Simulation summary

formula; space group; system; method; remark; result
AlCl2F adsorbed on Al/Ir-terminated IrAl(110); -; -; detailed balance with unit sticking on rev-vdW-DF2; this method missed its lab check on binding energies; "log10 of the desorption rate constant in s⁻¹ (200 °C) -5.5; log10 of the desorption rate constant in s⁻¹ (300 °C) -1.5; log10 of the desorption rate constant in s⁻¹ (400 °C) 1.2"
c-Si; -; (Zn_Si + Fe_i) complex, charge -1, spin 3/2, about C3v symmetry, nucleus: Si with 4 Si at 2.34 to 2.36 Å, 4.8 Å from the atom with the most spin, mean of 3 alike; r2SCAN on HSE06 geometries; -; net spin on the atom (in its Voronoi cell) 0.011 electrons
HfO2 (Pbcn, No. 60) with Si substituting on 3.12% of the cation sites plus uncompensated vacancies on 3.12% of the O sublattice; -; zero pressure, one Hf31SiO62 SQS; HSE06 on r2SCAN+rVV10 geometries; not checked against measurements; energy relative to the polar Pca21 phase 10.7 meV per formula unit
amorphous InGaO_x (In/Ga = 3/1); -; "Ga atom (with a share of the trapped electrons; neighbours O at 1.85, 1.87 and 1.97 Å; nearest metal Ga at 2.97 Å; 1.62 Å from the defect) at an O vacancy (charge 0; the missing O was bonded to 2 In and 1 Ga; nearest metals Ga at 1.6 Å, In at 2.0 Å, In at 2.2 Å, Ga at 3.0 Å and In at 3.5 Å)"; DFT (r2SCAN); "not checked against measurements; a learned potential made the glass; with the core hole its sign may differ"; "initial-state Ga 1s binding-energy shift (relative to its element's mean in the defect-free film) 0.17 eV; initial-state Ga 1s binding-energy shift (relative to the same atom without the defect) 0.28 eV"
amorphous InGaZnO4 (cooled at 3 K/ps); -; Zn atom (bonded to 4 O at 1.93 to 2.00 Å), defect-free, quenched sample 7; LAK on r2SCAN geometries; "such values missed their lab check; a learned potential made the glass"; quadrupole coupling C_Q of ⁶⁷Zn -11.8 MHz
monoclinic HfO2; -; (N_O + V_O) complex, charge -1, on the O site with 4 Hf at 2.14 to 2.25 Å, atom: N with 4 Hf at 2.08 to 2.19 Å and 2 O at 2.56 to 2.68 Å, part of the defect; r2SCAN ΔSCF; such values missed their lab check; "core-level N 1s binding-energy shift (relative to N on O's site at charge -1) 0.06 eV; initial-state part of the N 1s shift (relative to N on O's site at charge -1) 0.14 eV; final-state (screening) part of the N 1s shift (relative to N on O's site at charge -1) -0.08 eV"
gaseous NbF3⁻; -; anion of: niobium trifluoride; ωB97M-V//ωB97X-D3(BJ); a ground state's spin is unsure; ground-state spin multiplicity 2
surface reaction MoO2Cl2(ads) + Si(ads) → MoO2Cl(ads) + SiCl(ads) on Mo(110) bearing 16.9 preadsorbed Si per nm²; -; 1.12 nm² of surface per periodic cell; optB88-vdW//rev-vdW-DF2; "the same calculation in rev-vdW-DF2 missed its lab check on clean surfaces' barriers; the clean surface's value is doubtful"; energy of the transition state less that on the clean surface, both relative to the gas 3.69 eV
RuAl(110) (clean surface); -; "Si atom (in C2H7NSi; bonded to H and N, and to 2 Ru and Al of the surface) of reacted SiH3(NMe2) (split into C2H7NSi (on Al and Ru) and 2 × H (on Ru)), surface coverage 1.00 nm⁻²"; r2SCAN ΔSCF on r2SCAN+rVV10 geometries; "not checked against measurements; other products may be lower"; "core-level Si 2p3/2 binding-energy shift (relative to Si bonded to 3 H and N in gaseous SiH3(NMe2), after adding the adsorbate-free surface's work function) -2.72 eV; initial-state part of the Si 2p3/2 shift (relative to Si bonded to 3 H and N in gaseous SiH3(NMe2), after adding the adsorbate-free surface's work function) 0.74 eV; final-state (screening) part of the Si 2p3/2 shift (relative to Si bonded to 3 H and N in gaseous SiH3(NMe2), after adding the adsorbate-free surface's work function) -3.46 eV"
Zr3As2; Pnma; r2SCAN structure, axes b < c < a; DFT-PBEsol; -; ballistic conductance per area (across the (111) plane) 0.233 ×10¹⁵ S/m²
bare Cu(111) surface; -; "HfCl4 adsorbed on a full inhibitor layer of butanethiol (bound by BuSH → C4H9S* + ½ H2; 6.1 per nm²), less one molecule per cell,, cell footprint 1.48 nm²"; rev-vdW-DF2//r2SCAN+rVV10; not checked against measurements; molecular adsorption energy (negative if bound) -0.45 eV
NiAl(110) (clean surface); -; "O atom (bonded to C; O-C 1.16 Å; one of 2 alike) of intact adsorbed Ni(CO)4, surface coverage 1.08 nm⁻²"; r2SCAN ΔSCF on r2SCAN+rVV10 geometries; "not checked against measurements; partly dissociated, with a bond stretched by over 18%; at best metastable, as a reacted form is lower"; "core-level O 1s binding-energy shift (relative to O bonded to C in gaseous Ni(CO)4, after adding the adsorbate-free surface's work function) -3.76 eV; initial-state part of the O 1s shift (relative to O bonded to C in gaseous Ni(CO)4, after adding the adsorbate-free surface's work function) -0.59 eV; final-state (screening) part of the O 1s shift (relative to O bonded to C in gaseous Ni(CO)4, after adding the adsorbate-free surface's work function) -3.17 eV"